{"formula": "Hf5Os4Pd", "sg": "P4/mmm", "xc": "PBE", "volume [Å³ per atom]": 17.6}
{"formula": "Li5Fe2O7", "sg": "P-1", "xc": "r2SCAN+U", "formation energy [eV per atom]": -1.82}
{"formula": "CrRuBr6", "sg": "R3", "xc": "r2SCAN+U+rVV10", "energy above competing phases [meV/atom]": 8}
{"formula": "Hg2Ni3F15", "sg": "P1", "xc": "r2SCAN+U", "largest atomic moment [μB]": 2.11, "magnetisation [T]": 0.14}
{"formula": "CsAuS", "sg": "Pnma", "xc": "HSEsol", "calculated band gap [eV]": 2.83}
{"formula": "La4Mn2Si2H7", "sg": "P4mm", "xc": "r2SCAN", "calculated band gap [eV]": 0.00}
{"formula": "ZnNiFe4O8", "sg": "R3m", "experimental value": "Zn0.5Ni0.5Fe2O4 (alloy, spinel, Fd-3m): density = 5.35 g/cm³ (ceramic, 298 K, X-ray density, X-ray diffraction)", "xc": "r2SCAN", "density [g/cm³]": 5.39, "energy above competing phases [meV/atom]": 25, "cohesive energy [eV/atom]": 5.00}
{"formula": "K2AgVS4", "sg": "Fddd", "xc": "r2SCAN+rVV10", "density [g/cm³]": 2.94, "energy above competing phases [meV/atom]": 43, "cohesive energy [eV/atom]": 3.84}